Calculations on cubic perovskite strontium manganese trioxide with LDA (VWN) (remark: not the ground state; doubtful) yield an electronic density of states near the Fermi level (within about 0.2 eV) of 0.360 states/eV per atom and a spin polarization near the Fermi level of 87.99 %. Calculations on KLaHf2O6 in Amm2 (at 4 GPa) with PBE0@PBE yield a calculated band gap of 6.10 eV. With DFT (LDA), we obtain for GeBi2Ga2Te7 in P-3m1 an electronic density of states near the Fermi level (within about 0.4 eV) of 0.368 states/eV per atom. With DFT (LDA), we obtain for zinc tin nitride in P-6m2 a ΔHf of 0.32 eV atom⁻¹.